DFT results

1. Hf5SiN8 (R-3m), at a pressure of 15 GPa: DFT (PBEsol) cell length a 6.208 Å, unit-cell edge length c 14.48 Å, crystal density 10.65 g/cm^3, average nearest-neighbor distance 1.986 Å, minimum first-shell coordination distance d_min of Hf 1.948 Å, distance from hafnium to the furthest atom in its first coordination sphere 2.130 Å
2. Sn2PtS3Se3 (Cm), biaxial ε_∥ = +2.4%, (001) plane: r2SCAN+rVV10 cell length a 19.57 Å, b 3.792 Å, unit-cell edge length c 5.715 Å, crystal density 5.995 g/cm^3, average nearest-neighbor distance 2.544 Å, minimum first-shell coordination distance d_min of Se 2.523 Å
3. InSbTe3 (Cc): DFT (PBE) cell length a 11.97 Å, b 8.165 Å, unit-cell edge length c 8.134 Å, crystal density 5.344 g/cm^3, average nearest-neighbor distance 2.839 Å, conventional unit cell angle β 104.5 deg
4. ordered Hf0.5Ti0.5TaSi2 (Pmmm): DFT (PBEsol) cell length a 3.611 Å, b 4.556 Å, unit-cell edge length c 7.532 Å, crystal density 9.388 g/cm^3, average nearest-neighbor distance 2.590 Å, minimum first-shell coordination distance d_min of Ta 2.593 Å
5. Mg2CuO3 (Immm), uniaxial [010] strain of +1.6%: DFT (PBE) cell length a 3.003 Å, b 4.311 Å, unit-cell edge length c 8.982 Å, crystal density 4.575 g/cm^3, average nearest-neighbor distance 2.113 Å, minimum first-shell coordination distance d_min of Mg 2.104 Å
6. hexagonal Mg2Ni (P6222): DFT (PBEsol) cell length a 5.141 Å, unit-cell edge length c 13.07 Å, crystal density 3.573 g/cm^3, average nearest-neighbor distance 2.616 Å, minimum first-shell coordination distance d_min of Ni 2.570 Å, distance from nickel to the furthest atom in its first coordination sphere 2.655 Å [experimental value: a = 5.205, c = 13.236 Å, density = 3.46 g/cm³ (Mg2Ni type)]
7. MgZn5O6 (Cm), +2.4% uniaxial strain along [001]: DFT (PBE) cell length a 11.91 Å, b 3.269 Å, unit-cell edge length c 7.948 Å, crystal density 4.972 g/cm^3, average nearest-neighbor distance 2.001 Å, minimum first-shell coordination distance d_min of O 1.985 Å
8. KRbSeBr6 (I-4m2): DFT (PBE) cell length a 7.624 Å, unit-cell edge length c 10.76 Å, crystal density 3.627 g/cm^3, average nearest-neighbor distance 2.871 Å
9. Ta2PdSe6, sheet, +1.6% uniaxial strain in its plane, at right angles to a shortest lattice vector: DFT (PBEsol) cell length a 3.341 Å, b 19.05 Å, average nearest-neighbor distance 2.524 Å, out-of-plane distance between the outermost atoms 3.868 Å, minimum first-shell coordination distance d_min of Pd 2.457 Å, distance from palladium to the furthest atom in its first coordination sphere 2.459 Å
10. Ge2Ga2S5 (P-3m1): rev-vdW-DF2 cell length a 3.657 Å, unit-cell edge length c 15.01 Å, crystal density 4.253 g/cm^3, average nearest-neighbor distance 2.524 Å
11. AlSc2N3 (P-3m1): DFT (PBE) cell length a 3.103 Å, unit-cell edge length c 7.545 Å, crystal density 4.194 g/cm^3, average nearest-neighbor distance 2.173 Å
12. TaNbCN (P-6m2), biaxial ε_∥ = +1%, (0001) plane: DFT (PBEsol) cell length a 3.007 Å, unit-cell edge length c 11.37 Å, crystal density 11.18 g/cm^3, average nearest-neighbor distance 2.223 Å, minimum first-shell coordination distance d_min of Nb 2.223 Å, distance from niobium to the furthest atom in its first coordination sphere 2.270 Å